First-principles data

When a Hf-for-Cu substitution (HfCu) in CuCNS [P6₃mc] (site fraction 1/8) is calculated with r²SCAN+D3(BJ), the substitution energy is 1.84 eV.
When an As-for-S substitution (AsS) (site 5 of 7) in HfSn₃S₇Se [Cm] (site fraction 1/14) is calculated with DFT-LDA (remark: doubtful: it includes the strain energy of another functional's geometry), the substitution energy is 2.03 eV.